Calculated properties

| compound | case | functional | remark | result |
|---|---|---|---|---|
| gas-phase abstraction Ir(MeCp)(chd) + O → Ir(cyclo[CH2CHCHCHCHCH])(MeCp) + OH | chd: 1,3-cyclohexadiene | PW6B95-D3(BJ)//ωB97X-D3(BJ) | the same calculation in ωB97M-V missed its lab check on transition metals' reaction enthalpies | Δ_rH(298 K) -60.1 kJ mol⁻¹ |
| ligand redistribution ZrCl₄(g) + Ga(CH₃)₃(g) → Zr(CH₃)Cl₃(g) + Ga(CH₃)₂Cl(g) | - | r2SCAN-D4//ωB97X-D3(BJ) | not checked against measurements | Δ_rH(298 K) 35.2 kJ mol⁻¹ |
| ligand redistribution SnCl₂(g) + In(CH₃)₃(g) → Sn(CH₃)Cl(g) + In(CH₃)₂Cl(g) | - | CCSD(T)//ωB97X-D3(BJ) | not checked against measurements | Δ_rH(298 K) -7.5 kJ mol⁻¹ |
| gas-phase oxidative addition Rh(EtCp) + SiH2Cl2 → RhH(SiHCl2)(EtCp) | - | r2SCAN-D4//ωB97X-D3(BJ) | the same calculation in ωB97M-V missed its lab check on transition metals' reaction enthalpies; a species has a lower, rearranged form; an atom bridges the metal and another atom in the product | Δ_rH(298 K) -258.7 kJ mol⁻¹ |
| gas-phase reaction Cu(acac)2 + Al(C₂H₅)₃ → Cu(C₂H₅)(acac) + Al(C₂H₅)₂(acac) | acac: acetylacetonate | PBE0-D3(BJ)//ωB97X-D3(BJ) | not checked against measurements | Δ_rH(298 K) -105.6 kJ mol⁻¹ |
| gas-phase oxidative addition WCp2 + H2S → WHCp2(SH) | - | r2SCAN-D4//ωB97X-D3(BJ) | the same calculation in ωB97M-V missed its lab check on transition metals' reaction enthalpies; strong spin-orbit coupling is left out | Δ_rH(298 K) -194.0 kJ mol⁻¹ |
| gas-phase oxidative addition Mo(EtCp)2 + CH3CH2I → Mo(C2H5)(EtCp)2I | - | ωB97M-V//ωB97X-D3(BJ) | this method missed its lab check on transition metals' reaction enthalpies | Δ_rH(298 K) -154.1 kJ mol⁻¹; reaction free energy ΔG at 100 °C and 1 bar -74.3 kJ mol⁻¹; reaction free energy ΔG at 200 °C and 1 bar -52.9 kJ mol⁻¹; reaction free energy ΔG at 300 °C and 1 bar -31.6 kJ mol⁻¹; reaction free energy ΔG at 400 °C and 1 bar -10.4 kJ mol⁻¹ |
| ligand redistribution MoH₂Cl₂(g) + BH₃(g) → MoH₃Cl(g) + BH₂Cl(g) | - | PW6B95-D3(BJ)//ωB97X-D3(BJ) | not checked against measurements | Δ_rH(298 K) 52.7 kJ mol⁻¹ |